When a free-standing (-101) slab of monoclinic (P21/c) Hf0.5Zr0.5O2 with 8 cation layers (Hf and Zr planes interleaved one by one, at the film's relaxed in-plane lattice constants, as-cut reference areas, both faces bare) is calculated with r²SCAN+rVV10 (remark: not checked against measurements), the magnitude of the in-plane cation off-centering relative to the anions at the slab center is 0.039 Å and the out-of-plane polar displacement of cations relative to anions at the film centre (magnitude) is 0.000 Å.
We ran r²SCAN+rVV10 on a substrate-free ZrO2 film 6 cation layers thick, cut parallel to the (100) plane of the antipolar Pbca crystal (atomic oxygen chemisorbed as peroxide, 1 per side in each 27 Å² surface cell, axes of the 10.1 × 5.3 × 5.1 Å cell) (remark: not checked against measurements) and found that its magnitude of the in-plane cation off-centering relative to the anions at the slab center is 0.065 Å and its out-of-plane polar displacement of cations relative to anions at the film centre (magnitude) is 0.000 Å.
When a free-standing (010) slab of monoclinic (P21/c) HfO2 with 6 cation layers (1×2 surface cell, no adsorbates) is calculated with r²SCAN+rVV10 (remark: not checked against measurements), the magnitude of the in-plane cation off-centering relative to the anions at the slab center is 0.056 Å and the out-of-plane polar displacement of cations relative to anions at the film centre (magnitude) is 0.000 Å.